First-principles data

CrSe2 (space group P-3m1) | DFT-r2SCAN | density of states within about 0.4 eV of the Fermi energy: 0.518 states/eV per atom | spin polarization P close to the Fermi level: 53.02 % | highest spin moment of any atom: 2.764 μB
CoNi3Cu2Sn2 (space group No. 69) | DFT-PBEsol | density of states within about 0.4 eV of the Fermi energy: 0.531 states/eV per atom | VRH shear modulus G: 75.82 GPa | VRH Young's modulus: 199.1 GPa | max. Γ phonon freq. (computed cell): 270.0 cm-1 | mixing energy relative to Ni2CuSn and Co2CuSn in the P4/mmm structure: -14.02 meV/atom | ν (Hill average): 0.313